Calculated properties

r²SCAN predicts that intermetallic MnGa in #141 has a volume per atom of 14.1 Å^3/atom.
r2SCAN+U predicts that strontium lanthanum titanium oxide (SrLaTiO4) in #39 has a volume per atom of 14.0 Å^3/atom.